First-principles data

transition-state theory on r²SCAN+rVV10 gives the reaction O-H* + GaMe3 → O-GaMe2* + CH4 (first ligand exchange) on 2×1-reconstructed Ge(100) with OH and H sharing each dimer and no alternation of the OH side along the row (A = 1.28 nm² per surface cell) (remark: this method missed its lab check on barriers) a log10(rate/s⁻¹) per free site from the gas at 1 Torr, 200 °C of 0.8, a log10(rate/s⁻¹) per free site from the gas at 1 Torr, 300 °C of 0.7, a log10(rate/s⁻¹) per free site from the gas at 1 Torr, 400 °C of 0.6, a lg(k/s⁻¹), adsorbed state → TS, at 100 °C of 0.7, a lg(k/s⁻¹), adsorbed state → TS, at 200 °C of 3.2 and a lg(k/s⁻¹), adsorbed state → TS, at 300 °C of 4.9.
transition-state theory on rev-vdW-DF2//r²SCAN+rVV10 gives the reaction H(g) + Cl* → HCl(g) (abstraction by a radical) at a surface Si atom that is rebonded to a step on Cl/Si(001)-(2×1) with rebonded SB-type steps (A = 4.73 nm² per surface cell) (remark: r2SCAN+rVV10 missed its lab check on barriers) a log10(rate/s⁻¹) per free site from the gas at 1 Torr, 400 °C of 5.2 and a log10(rate/s⁻¹) per free site from the gas at 1 Torr, 600 °C of 5.4.